DFT results

With GGA-PBEsol, we obtain for AsCu3 [#221] (remark: doubtful) an average Fermi velocity of 9.182 10⁵ m/s.
Calculations on InRuO3 [#62] with TM yield a net magnetization of 0.20 μ_B/atom.
Calculations on Pu2O2S [#164] (+2.4% uniaxial strain along [0001], other dimensions held) with optPBE-vdW yield a maximum site-projected spin moment of 4.975 μ_B, a strain energy per atom of 4.709 meV per atom and a stress along the uniaxial loading direction (positive for tension) of 3.804 GPa.
Calculations on L12 CoNi3 with EAM (force field) (remark: doubtful: the cell is unstable against strain in DFT) yield a polycrystalline longitudinal sound velocity of 5.673 km/s, a polycrystalline shear wave velocity of 2.993 km/s and a ΘD (elastic) of 448.4 K.
With LAK, we obtain for L10 PdFe [#123] (remark: not the ground state) a cell volume per atom of 14.8 Å^3/atom.
With SOGGA, we obtain for LaScPtFeZn4 [#38] (remark: doubtful: it includes the strain energy of another functional's geometry) a ΔEf of -0.29 eV/atom.
Calculations on Sc2Ni9Ga [P4/mmm] with HSEsol yield a net magnetization of 0.20 μ_B/atom.
With PBEsol+DMFT, we obtain for Au2Ni2In2BiSb [#6] a max. long-lived d moment (PM state) of 0.102 μ_B, a largest instantaneous d-shell magnetic moment of 0.969 μ_B and a mass enhancement m*/m of 1.234.